First-principles data

| compound | symmetry | theory | result |
|---|---|---|---|
| Ba2UCmO6 | Fm-3m | r2SCAN+U | Cm 6d electron count per atom (filled states) 1.3; center of gravity of occupied Cm 6d states relative to the valence band edge E_v -3.72 eV; Cm 5f electron count per atom (filled states) 7.1; center of gravity of occupied Cm 5f states relative to the valence band edge E_v -1.00 eV; occupation n_2p per O atom 4.8; oxygen 2p band centre (filled states only, valence band top at zero) -3.12 eV |
| Cs3Ca2I2Br5 | I4/mmm | r2SCAN+rVV10 | occupation n_5p per Cs atom 6.0; cesium 5p band centre (filled states only, valence band top at zero) -6.82 eV; occupation n_5p per I atom 5.7; iodine 5p band centre (filled states only, valence band top at zero) -0.37 eV; occupation n_4p per Br atom 5.8; bromine 4p band centre (filled states only, valence band top at zero) -1.52 eV |
| Cr5PbSe8 | C2/m | r2SCAN meta-GGA | occupation n_6s per Pb atom 1.9; Pb 6s-band center vs. E_F (occupied states) -8.39 eV; occupation n_6p per Pb atom 1.7; occupation n_3d per Cr atom 4.8; Cr 3d-band center vs. E_F (occupied states) -2.86 eV; occupation n_4p per Se atom 4.6 |
| CsNa3U4Mo2O20 | P-1 | r2SCAN meta-GGA | occupation n_5p per Cs atom 6.0; cesium 5p band centre (filled states only, valence band top at zero) -6.70 eV; occupation n_6d per U atom 1.7; uranium 6d band centre (filled states only, valence band top at zero) -3.52 eV; occupation n_5f per U atom 2.5; uranium 5f band centre (filled states only, valence band top at zero) -1.99 eV |
| Cs2PbCl2F2 | I4/mmm | r2SCAN+rVV10 | occupation n_3p per Cl atom 5.7; chlorine 3p band centre (filled states only, valence band top at zero) -1.85 eV; occupation n_2p per F atom 5.7; fluorine 2p band centre (filled states only, valence band top at zero) -3.45 eV |
| FeRh5Zn2 | I4/mmm | r2SCAN meta-GGA | occupation n_3d per Fe atom 6.4; Fe 3d-band center vs. E_F (occupied states) -3.57 eV; occupation n_4d per Rh atom 8.4; Rh 4d-band center vs. E_F (occupied states) -2.55 eV; occupation n_3d per Zn atom 10; Zn 3d-band center vs. E_F (occupied states) -7.06 eV |
| C16H21NO2 | P21 | r2SCAN+rVV10 | occupation n_2p per C atom 2.9; carbon 2p band centre (filled states only, valence band top at zero) -4.28 eV; occupation n_1s per H atom 0.7; hydrogen 1s band centre (filled states only, valence band top at zero) -4.63 eV; occupation n_2p per O atom 4.6; oxygen 2p band centre (filled states only, valence band top at zero) -2.82 eV |
| HfNi5Sc4 | P4/mmm | r2SCAN meta-GGA | occupation n_3d per Sc atom 1.9; Sc 3d-band center vs. E_F (occupied states) -2.22 eV; occupation n_5d per Hf atom 3.2; Hf 5d-band center vs. E_F (occupied states) -2.89 eV; occupation n_3d per Ni atom 8.9; Ni 3d-band center vs. E_F (occupied states) -2.19 eV |